Hf2Si2PI in P4mm, -2% uniaxial strain along [001] by GGA-PBEsol -> volume 18.5 Å³ per atom
SnSi5Ge6 in C2 by AM05 -> calculated band gap 0.46 eV